First-principles data

PBE0-D3(BJ)/SMD//B3LYP-D4 predicts that the aqueous reaction H2O2 + Si(OH)3(OSi(OH)2(NHSiH3)) → SiH3(NH2) + Si(OH)2(OOH)(OSi(OH)3) (undissociated molecules at 1 mol/L in pure water, no explicit solvent) (remark: checked against only a few measurements) has a ΔG of reaction (25 °C) of -7.9 kJ mol⁻¹.

PBE0-D3(BJ)/SMD//B3LYP-D4 gives the aq. reaction producing Ti(OH)₃(NH₂) + TiF₃(OH) from H₂O + Ti(OH)₃(NHTiF₃) (undissociated molecules at 1 mol/L in pure water, no explicit solvent) (remark: checked against only a few measurements) a ΔG of reaction (25 °C) of -79.9 kJ mol⁻¹.